Calculated properties

Compound & System & Functional & Remark & Result \\
\hline
InGaZnO₄ (amorphous, initially bare) after 2-for-1 substitution of Br for O at 3.4 O sites per square nanometer & removal of one surface atom as InBr3(g), 1.16 nm² surface cell & rev-vdW-DF2//r2SCAN+rVV10 & not checked against measurements; a rebuilt layer, which a real surface needn't reach; an upper bound; one patch of a glass that a learned potential made & removal energy (at the easiest site found, with any ligands taken from the surface) 3.58 eV \\
mono-H-terminated Si(100)-(2×1) (one H bonded to each dimer atom) & etch step H2O2(g) → H2O (near the surface, with no covalent bond to it) + O (on its neighbour Si and a further Si), with the surface's Si-Si parted (the first reaction of H2O2 near the Si-Si back bond of (*Ge)(*Si)(*SiH)SiH; Ge in place of one of the site's Si neighbours), 1.18 nm² surface cell & RPBE//r2SCAN+rVV10 & not checked against measurements & adsorption energy before reaction (negative if bound) 0.14 eV; reaction energy (from the separated reactants to the product) -3.94 eV \\
c-boron phosphide & O_P defect, charge state +1 & HSE06 hybrid DFT & - & on-site force constant of O (softest direction) 9.6 eV/Å²; on-site force constant of O (intermediate direction) 14.9 eV/Å²; on-site force constant of O (stiffest direction) 14.9 eV/Å² \\
acetic acid adsorbed on bare monoclinic HfO2(001) & molecular adsorption, coverage 0.95 nm⁻² & r2SCAN+rVV10 & the surface is metastable, as it has a lower form; at best metastable, as a reacted form is lower in r2SCAN+rVV10; a bond of the surface opens & net Bader charge on the adsorbate -0.11 e; vacuum level shift on adsorption -0.31 eV \\